Simulation summary

When Te substituting for Se in Sn2S3Se in Imm2 (1 in 4) is calculated with LDA (remark: doubtful: it includes the strain energy of another functional's geometry), the substitution energy is 0.60 eV.
When Si-site Fe (Fe_Si) in Al2GeSiO7 in Cm, #8 (1 in 4) is calculated with r²SCAN+rVV10 (remark: doubtful: it includes the strain energy of another functional's geometry), the substitution energy is 6.58 eV.
We ran GGA-PBEsol on Cd-site In (In_Cd) (site 4 of 4) in Cd2HgTe3 in Pm, #6 (1 in 8) and found that its substitution energy is 0.64 eV.
We ran GGA-PBEsol on Cd substituting for In (site 3 of 3) in In3Ga2AlN6 in P3m1 (1 in 9) and found that its substitution energy is 2.16 eV.
When Si-site Al (Al_Si) (next to 4 Si) in ordered Si0.5Ge0.5 in P-6m2, #187 (1 in 36) is calculated with MACE-MPA-0 (machine-learned potential), the substitution energy is 0.45 eV.
We ran PBE+D4 on P-site Se (Se_P) in Al4P2AsSb in P-42m, #111 (1 in 8) (remark: doubtful: it includes the strain energy of another functional's geometry) and found that its substitution energy is 0.34 eV.
We ran PET-OMat-S (machine-learned potential) on Hf-site Ta (Ta_Hf) in HfNi3 in P6_3/mmc, #194 (1 in 6) and found that its substitution energy is 0.63 eV.
We ran GGA-PBEsol on In substituting for Hf in GeHfO4 in F-43m (1 in 4) (remark: doubtful) and found that its substitution energy is 8.31 eV.
When In-site Ge (Ge_In) (next to 3 As and 1 Sb) in InAlSbAs in P3m1, #156 (1 in 9) is calculated with r²SCAN (remark: doubtful), the substitution energy is 1.34 eV.
When W-site Ti (Ti_W) (site 2 of 2) in NbW2Mo2C5 in P3m1, #156 (1 in 8) is calculated with PET-OMat-S (machine-learned potential), the substitution energy is 0.02 eV.
We ran PET-MAD-S 1.6 (machine-learned potential) on W-site Nb (Nb_W) in WO3 in P-42_1m, #113 (1 in 8) and found that its substitution energy is -0.21 eV.
We ran r²SCAN on Zn substituting for Ru in RuCoAl2 in Fm-3m (1 in 8) (remark: doubtful) and found that its substitution energy is 1.15 eV.
We ran MACE-MPA-0 (machine-learned potential) on Ge substituting for Si (next to 3 Hf, 2 Si and 4 Zr) in ZrHfSi2 in P21/m (1 in 16) and found that its substitution energy is 0.37 eV.
When Ge-site As (As_Ge) (4-fold site) in Ge2Si7C3 in Cm, #8 (1 in 6) is calculated with PET-OMAD-S+D3(BJ) (machine-learned potential), the substitution energy is 0.09 eV.
We ran GGA-PBEsol on Ag-site Pb (Pb_Ag) (site 1 of 2) in Ag2O in Cmme, #67 (under +1.6% of biaxial strain in the (110) plane, 1 in 16) and found that its substitution energy is -0.39 eV.
We ran GGA-PBE on N-site S (S_N) in spinel Ge3N4 (1 in 16) and found that its substitution energy is 2.16 eV.